We ran rev-vdW-DF2 on AlH3(N(CH3)3) adsorbed on Mo(110) precovered with 14.3 Al per nm² (1.12 nm² cell) (remark: this method missed its lab check on clean surfaces; an adsorbed state may be short-lived; it may split as it lands) and found that its shift in adsorption energy vs. the clean surface (positive if weaker) is 1.84 eV.
We ran r2SCAN+rVV10//rev-vdW-DF2 on NH2(ads) on Ir(211) with an initial acetylacetonate coverage of 1.6 per nm² (1.82 nm² cell, acac: acetylacetonate) (remark: the same calculation in rev-vdW-DF2 missed its lab check on clean surfaces; the layer has a lower arrangement that the search missed; the search may have missed a lower arrangement of the layer; the clean surface's cell may differ in width) and found that its shift in adsorption energy vs. the clean surface (positive if weaker) is 0.16 eV.